HSE06-D3(BJ)//r2SCAN+rVV10 with a ωB97M-V cluster correction run on low-quartz SiO2 (0001) surface capped with F at 9.7 atoms per nm², etch step (*O)SiF3 + *Si-F → *O-*Si + SiF4(g) (SiF4 leaving, with a neighbour's F; once the site has reacted with 1 HF), 1.44 nm² cell (remark: r2SCAN+rVV10 missed its lab check on desorption; a better way to the gas may need less) finished: desorption energy of the gaseous product = 0.37 eV